First-principles data

[PBEsol on HSE06 geometries] 4H-SiC (P63mc), vacancy of Si next to interstitial F, 4H polytype, charge -2, spin 1/2, on the quasi-cubic site of Si, about Cs symmetry, nucleus: C with 4 Si at 1.87 to 1.90 Å, 2.94 Å from the atom with the most spin, mean of 2 alike: isotropic ¹³C hyperfine coupling constant = 5.13 MHz, dipolar part of the ¹³C hyperfine interaction, (A∥ − A_iso)/2 = 1.36 MHz, ∫(ρ↑ − ρ↓) dV over the atom's Voronoi cell = 0.010 electrons